Crystal	Space group	System	Theory	Remark	Result
K2HgAuCl6	C2/m	-	r2SCAN+rVV10	-	shortest Hg–Cl bond length 2.35 Å; shortest Au–Cl bond length 2.43 Å; shortest K–Cl bond length 3.14 Å
SrSc2Pd3	P4/mmm	-	r2SCAN	-	ε2 at 3 eV excluding the intraband (Drude) term 5.6; ε2 at 5 eV excluding the intraband (Drude) term 10
Ba2Pd8P	Amm2	-	r2SCAN	metallic, and in good metals electrons carry most of the heat	ratio of bulk modulus to shear modulus 2.78; compressional wave velocity 4.15 km/s; transverse elastic wave velocity vt 2.05 km/s; vm 2.30 km/s; Debye temperature TD 254 K; κ_min 0.63 W/(m·K)
Sr2Ag3Sn4Ge	P-4m2	-	r2SCAN	-	Sr 4d projected DOS at the Fermi level (states/eV per Sr atom) 0.29; Ag 4d projected DOS at the Fermi level (states/eV per Ag atom) 0.067; Sn 5s projected DOS at the Fermi level (states/eV per Sn atom) 0.054; Sn 5p projected DOS at the Fermi level (states/eV per Sn atom) 0.51; Ge 4s projected DOS at the Fermi level (states/eV per Ge atom) 0.096; Ge 4p projected DOS at the Fermi level (states/eV per Ge atom) 0.19
LaPd4In6	I-42m	-	r2SCAN	-	calculated band-gap energy 0.00 eV
AuNbS2	P-6m2	-	r2SCAN	-	L* (CIELAB colour) 69; a* (CIELAB colour) 1; yellowness (b*) 9; chroma (C*ab) 9
Pd2Bi	I4/mmm	-	r2SCAN	-	R(450 nm) 53 %; R(550 nm) 51 %; R(633 nm) 54 %; R(650 nm) 55 %
EuI3	Cmcm	-	r2SCAN+rVV10	-	magnetic polarization J 0.48 T; Fermi-level spin polarization 74 %
Y2Ni3RuAs4	P-4m2	-	r2SCAN	-	bulk modulus B0 141 GPa
Ba2PtNpO6	C2/m	-	r2SCAN shifted to the HSE06 gap	-	long-wavelength refractive index 2.33; ε∞ 5.41; refractive index at 589 nm 2.54; long-wavelength birefringence 0.254; 589 nm birefringence 0.464; direct absorption onset at α = 1 μm⁻¹ 2.56 eV
C-type Tm2O3	-	-	r2SCAN	-	electron effective mass 0.48 m0
K3Cd2ZnF9	P-3m1	-	r2SCAN	-	shortest Zn–F bond length 2.02 Å; shortest Cd–F bond length 2.19 Å; shortest K–F bond length 3.01 Å
CoSnS	Pmn21	-	r2SCAN	-	ħω_p 3.03 eV; √⟨v_F²⟩ 3.81 ×10⁵ m/s; ρ0 × λ 21.5 ×10⁻¹⁶ Ω m²; minimum unscreened plasma frequency 1.91 eV; ωp,max 4.41 eV; resistivity–mean free path product along the best axis 11.6 ×10⁻¹⁶ Ω m²
MgNi2As	Cmcm	-	r2SCAN	-	volume-normalized absorption cross section of a small nanosphere in water (400–700 nm) 19 μm²/μm³; volume-normalized absorption cross section of a small nanosphere in water (700–1350 nm) 5.7 μm²/μm³
Li2US4	Imma	-	r2SCAN	-	mh* (∥ b) 0.75 m0; hole eff. mass (c direction) 2.2 m0; hole effective mass along a 7.5 m0
YAu4GaAl2	R-3m	-	r2SCAN	-	ε2 at 0.5 eV excluding the intraband (Drude) term 45; ε2 at 0.75 eV excluding the intraband (Drude) term 48; ε2 at 1 eV excluding the intraband (Drude) term 41; ε2 at 1.25 eV excluding the intraband (Drude) term 36; ε2 at 1.5 eV excluding the intraband (Drude) term 26; ε2 at 2 eV excluding the intraband (Drude) term 25
Tl2AgRhF6	Fm-3m	-	r2SCAN	-	enthalpy of formation -1.80 eV atom⁻¹
C30H28N2O14Zn3	P-1	-	r2SCAN+rVV10	-	45 component of the elastic stiffness tensor in Voigt notation -8.8 GPa; 46 component of the elastic stiffness tensor in Voigt notation -0.6 GPa; 56 component of the elastic stiffness tensor in Voigt notation -0.1 GPa
6H-RbMgCl3	P6_3/mmc	-	HSE06	-	calculated band-gap energy 6.32 eV
CsNa2NpI8	P2/m	237Np Mössbauer spectrum	r2SCAN	-	δIS (Np, rel. to NpAl2) 3 mm/s
Ta6Mo5Pd	Immm	-	r2SCAN	-	R(450 nm) 55 %; R(550 nm) 60 %; R(633 nm) 62 %; R(650 nm) 62 %
Gd3BiO7	P-1	-	r2SCAN	-	effective hole mass along a direction 2 degrees from the crystallographic b axis 3.2 m0; hole effective mass perpendicular to the bc plane 5.6 m0; hole effective mass at 4° from the c* axis 14 m0
SbO2F	Cc	-	r2SCAN	-	ratio of bulk modulus to shear modulus 1.09; compressional wave velocity 5.35 km/s; transverse elastic wave velocity vt 3.44 km/s; vm 3.77 km/s; Debye temperature TD 483 K; κ_min 1.3 W/(m·K)
La6Cu8P8O3	C222	-	r2SCAN	-	⟨q_Bader⟩(La) 1.78 e; ⟨q_Bader⟩(Cu) 0.19 e; ⟨q_Bader⟩(P) -1.01 e; ⟨q_Bader⟩(O) -1.36 e
Cs2BaMnBr6	Fm-3m	-	r2SCAN+U+rVV10	-	calculated band-gap energy 4.44 eV
La4GeSiN	Cmcm	-	r2SCAN	-	⟨q_Bader⟩(La) 1.46 e; ⟨q_Bader⟩(Ge) -2.01 e; ⟨q_Bader⟩(Si) -2.03 e; ⟨q_Bader⟩(N) -1.79 e
Co7P4	P-6m2	-	r2SCAN	-	product of resistivity and electron mean free path along the least favourable axis 36.5 ×10⁻¹⁶ Ω m²
C14H9ClN2	P2_1	-	r2SCAN+rVV10	-	enthalpy of formation 0.02 eV atom⁻¹
CsPmCdSe3	Cmcm	-	r2SCAN+rVV10	-	⟨q_Bader⟩(Cs) 0.81 e; ⟨q_Bader⟩(Pm) 1.88 e; ⟨q_Bader⟩(Cd) 0.65 e; ⟨q_Bader⟩(Se) -1.11 e
C5H11NO2S	C2/c	-	r2SCAN+rVV10	-	main component Vzz of the EFG tensor at N 2.84 ×10²¹ V/m²; asymmetry parameter η of the N EFG tensor 0.13; abs(CQ) for N 1.40 MHz; highest N NQR frequency 1.10 MHz; main component Vzz of the EFG tensor at S -26.9 ×10²¹ V/m²; asymmetry parameter η of the S EFG tensor 0.59
TaWNi14	P4/mmm	-	r2SCAN	-	net spin magnetic moment including spin–orbit interaction 3.93 μB per formula unit
SrNiZn	C2/m	-	r2SCAN	-	⟨q_Bader⟩(Sr) 1.27 e; ⟨q_Bader⟩(Ni) -0.85 e; ⟨q_Bader⟩(Zn) -0.42 e